{"compound": "F-terminated Si(110) (one F per surface Si atom)", "system": "etch step (*Si)SiF3 + *Si-F → *Si-*Si + SiF4(g) (SiF4 leaving, with a neighbour's F; once the site has reacted with 2 F2), 1.25 nm² cell", "method": "rev-vdW-DF2//r²SCAN+rVV10", "remark": "r2SCAN+rVV10 missed its lab check on barriers; a higher saddle may lie on the way; may include the relief of strain in an etched pit; the saddle covers only a later part of the step; the saddle covers only part of the step", "reverse barrier (from the adsorbed products) [eV]": 2.31}